We ran PBEsol+DMFT on modified-fluorite RuO$_2$ and found that its long-time d-shell moment in the paramagnet (maximum over sites) is 0.525 Bohr magnetons and its highest instantaneous on-site magnetic moment of the d electrons is 1.677 Bohr magnetons.

We ran PBEsol+DMFT on Zr2HfMoC4 [P2/m] and found that its long-time d-shell moment in the paramagnet (maximum over sites) is 0.144 Bohr magnetons, its highest instantaneous on-site magnetic moment of the d electrons is 1.741 Bohr magnetons and its QP mass enhancement is 1.055.